Q: What does PBEsol ΔSCF on r²SCAN+rVV10 geometries give for an N atom (bonded to 2 C, and to Hf of the surface) of intact adsorbed pyridine on pristine ($\bar{1}$11) facet of m-HfO$_2$ (adsorbed at a surface density of 0.76 × 10¹⁴ per cm²) (remark: its lab check passed, but had no case like this)?
A: The nitrogen 1s ionisation energy referred to the adsorbate-free surface's vacuum level after calibration against a single measured line is 405.35 eV.

Q: What does DFT-r2SCAN give for an aluminum substitutional on gallium in rhombohedral ZnInGaO$_4$ (R3m, #160) (ordered cell, neutral defect)?
A: The distance of the aluminum atom from its nominal lattice position is 0.01 Å.

Task: estimate the PBEsol ΔSCF on r²SCAN+rVV10 geometries result for a C atom (bonded to 3 H and N; one of 8 alike) of intact adsorbed Hf(NMe2)4 on Ru(0001), with a quarter layer of O in hcp hollows (2×2) (coverage 0.99 per nm²) (remark: its lab check passed, but had no case like this).
Answer: carbon 1s electron binding energy below the Fermi level after calibration against a single experimental peak 284.91 eV

Task: estimate the DFT-r2SCAN result for cubic TiN (Fm$\bar{3}$m, #225) (sheared along [1$\bar{1}$0] on the (110) plane with hydrostatic pressure held at 4 GPa, remaining stresses relaxed, stress and strain referenced to the hydrostatically compressed crystal).
Answer: strain enthalpy at 1.4% shear strain 1.5 meV atom⁻¹, strain enthalpy at 3.5% shear strain 9.3 meV atom⁻¹, strain enthalpy at 7% shear strain 36.2 meV atom⁻¹ and strain enthalpy at 10.5% shear strain 79.1 meV atom⁻¹

Task: estimate the DFT (LDA) result for Ca-doped, O-deficient tetragonal HfO$_2$ (P42/nmc) with Ca on 6.25% of cation sites and compensating vacancies on 3.12% of O sites (0% biaxial strain relative to the polar phase's (001) plane, lowest-energy orientation for this phase, one Hf$_{30}$Ca$_2$O$_{62}$ SQS cell) (remark: not checked against measurements; the tetragonal cell is distorted, and is tetragonal only on average).
Answer: shortest pseudocubic lattice parameter 4.981 Å, b$_{pc}$ (a$_{pc}$ ≤ b$_{pc}$ ≤ c$_{pc}$) 5.031 Å and largest of the three pseudocubic cell lengths 5.190 Å

Q: What does LAK on r²SCAN geometries give for an O atom (bonded to 1 In and 2 Ga; 3.64 Å from the defect) at interstitial H (charge -1; as a hydroxyl; nearest metals Ga at 2.3 Å, Zn at 2.3 Å, In at 2.6 Å, Ga at 2.8 Å and Ga at 3.0 Å) in amorphous InGaZnO_x (In/Ga/Zn molar ratio 1/2/1) (remark: such values missed their lab check; a learned potential made the glass; it may ionize in a larger cell; metals trap two of the electrons, and in HSE06 such forms are almost never as stable as charge +1)?
A: The NQCC C_Q for ¹⁷O is 3.53 MHz.

Q: What does B3LYP-D4/C-PCM give for the third intermediate in the aqueous cleavage of the Si-N bond of SiH2(NH2)-NHSiH3 (a cluster model of hydrogen-rich nitride or polysilazane) by HF2⁻ (3 further explicit waters, etchant at 1 mol/L, associative path; at this point: adduct)?
A: The silicon–nitrogen separation along the bond to the leaving group is 2.051 Å.

Task: estimate the r²SCAN+rVV10 result for layered-hexagonal GaN with zero layer buckling imposed (at zero stress).
Answer: cell length a 3.300 Å and c lattice parameter 4.712 Å